Compound	System	Functional	Remark	Result
amorphous MgSiO3 network	one H2O molecule, at one cell's bottleneck, in a ring of 1 Mg, 4 Si and 5 O atoms, centred 1.8 Å from the nearest atom of the undisturbed glass, closest contact H to O 1.57 Å	transition-state theory on r2SCAN+rVV10	not checked against measurements; a learned potential made the glass; bonds of the glass change; for the intact gas, which may also react with the glass; a lower path may be missing; uncertain by an order of magnitude or more; a real film may be far more permeable	log₁₀[P/(mol m⁻¹ s⁻¹ Pa⁻¹)] (that cell, dilute gas, 200 °C) -33.1; log₁₀[P/(mol m⁻¹ s⁻¹ Pa⁻¹)] (that cell, dilute gas, 400 °C) -28.1; log₁₀[P/(mol m⁻¹ s⁻¹ Pa⁻¹)] (that cell, dilute gas, 900 °C) -23.0
amorphous TiSi2O6 network	one NH3 molecule, at one cell's bottleneck, in a ring of 1 Ti, 7 Si and 8 O atoms, centred 1.71 Å from the nearest atom of the undisturbed glass, closest contact H to O 1.98 Å	transition-state theory on r2SCAN+rVV10	not checked against measurements; a learned potential made the glass; may hold only below about 10^-7 Pa; a lower path may be missing; uncertain by an order of magnitude or more; a real film may be far more permeable	log₁₀[P/(mol m⁻¹ s⁻¹ Pa⁻¹)] (that cell, dilute gas, 25 °C) -28.4